First-principles data

With DFT (r2SCAN), we obtain for NaBaClF2 (space group P4mm) a Na–F nearest-neighbor distance of 2.27 Å, a Ba–F nearest-neighbor distance of 2.56 Å and a Na–Cl nearest-neighbor distance of 2.74 Å. Calculations on monoclinic Ge4Hf2V3 (space group P2_1/c, #14) with DFT (r2SCAN) yield a V–Ge nearest-neighbor distance of 2.45 Å and a Hf–Ge nearest-neighbor distance of 2.71 Å. Calculations on K3CmBr6 (space group P21/c) with r²SCAN+rVV10 yield a closest curium–bromine separation of 2.85 Å and a K–Br nearest-neighbor distance of 3.17 Å. With r²SCAN+rVV10, we obtain for orthorhombic Am2CsCuSe4 (space group Cmcm, #63) a Cu–Se nearest-neighbor distance of 2.42 Å, an Am–Se nearest-neighbor distance of 2.88 Å and a Cs–Se nearest-neighbor distance of 3.46 Å. Calculations on cubic Nb3W (space group Fm-3m, #225) with DFT (r2SCAN) yield a first-neighbor distance r(Nb–Nb) of 2.82 Å and a Nb–W nearest-neighbor distance of 2.82 Å. Calculations on Sr3Au3Zn8 (space group Immm) with DFT (r2SCAN) yield an Au–Zn nearest-neighbor distance of 2.61 Å, a first-neighbor distance r(Zn–Zn) of 2.64 Å and a Sr–Zn nearest-neighbor distance of 3.16 Å. With r²SCAN+U, we obtain for tetragonal BaCsO4Pu (space group I4mm, #107) a Pu–O nearest-neighbor distance of 1.99 Å, a Ba–O nearest-neighbor distance of 2.80 Å and a Cs–O nearest-neighbor distance of 2.81 Å. With DFT (r2SCAN), we obtain for orthorhombic Ga4Ir5La2 (space group Fmmm, #69) an Ir–Ga nearest-neighbor distance of 2.45 Å and a La–Ga nearest-neighbor distance of 3.25 Å. Calculations on orthorhombic Au4GaInSn2 (space group Imma, #74) with DFT (r2SCAN) yield an Au–Ga nearest-neighbor distance of 2.69 Å, an Au–In nearest-neighbor distance of 2.80 Å and an Au–Sn nearest-neighbor distance of 2.81 Å. With r²SCAN+U+rVV10, we obtain for monoclinic Cl2CuFeI2 (space group C2, #5) a Fe–Cl nearest-neighbor distance of 2.24 Å, a Cu–Cl nearest-neighbor distance of 2.30 Å and a Fe–I nearest-neighbor distance of 2.56 Å. Calculations on CsNa2Bi (space group P-3m1) with r²SCAN+rVV10 yield a Na–Bi nearest-neighbor distance of 3.19 Å and a Cs–Na nearest-neighbor distance of 3.73 Å. Calculations on monoclinic AlCu2La2Mg3 (space group Cm, #8) with DFT (r2SCAN) yield a Cu–Al nearest-neighbor distance of 2.57 Å, a Mg–Cu nearest-neighbor distance of 2.61 Å and a La–Cu nearest-neighbor distance of 2.86 Å. Calculations on Ra2UTiO6 (space group I4/mmm) with r²SCAN+U yield a Ti–O nearest-neighbor distance of 2.00 Å, a U–O nearest-neighbor distance of 2.14 Å and a Ra–O nearest-neighbor distance of 3.01 Å. With DFT (r2SCAN), we obtain for rhombohedral Mg9Si5 (space group R32, #155) a first-neighbor distance r(Si–Si) of 2.47 Å and a Mg–Si nearest-neighbor distance of 2.64 Å. With r²SCAN+rVV10, we obtain for triclinic C13H14BrN3O2 (space group P-1, #2) a H–N nearest-neighbor distance of 1.01 Å, a C–H nearest-neighbor distance of 1.08 Å, a C–O nearest-neighbor distance of 1.22 Å, a C–N nearest-neighbor distance of 1.33 Å, a first-neighbor distance r(C–C) of 1.38 Å and a C–Br nearest-neighbor distance of 1.91 Å. Calculations on tetragonal As2Co2La (space group P4/nmm, #129) with DFT (r2SCAN) yield a Co–As nearest-neighbor distance of 2.35 Å and a La–As nearest-neighbor distance of 3.15 Å.